rhombohedral Hf3S6Se2Ti (space group R-3m, #166) | r2SCAN meta-GGA | density 5.641 g/cm³ | mean distance to the nearest neighbour 2.512 Å | lattice constant a 7.412 Å | lattice constant c 17.33 Å | mean distance from the Hf site to its 6 nearest neighbours 2.578 Å
tetragonal Cd2InSc3 (space group P4/mmm, #123) | DFT (PBEsol) | density 6.157 g/cm³ | mean distance to the nearest neighbour 3.019 Å | lattice constant a 3.484 Å | lattice constant c 10.54 Å | mean distance from the Cd site to its 14 nearest neighbours 3.218 Å
BaRh3Pb2 (space group P6/mmm) | r2SCAN meta-GGA | density 10.70 g/cm³ | mean distance to the nearest neighbour 2.848 Å | lattice constant a 6.131 Å | lattice constant c 4.105 Å | mean distance from the Pb site to its 6 nearest neighbours 2.710 Å
tetragonal B2GeIr2 (space group I4/mmm, #139) | r2SCAN meta-GGA | density 13.58 g/cm³ | mean distance to the nearest neighbour 2.269 Å | lattice constant a 3.156 Å | lattice constant c 11.75 Å | mean distance from the Ge site to its 8 nearest neighbours 2.659 Å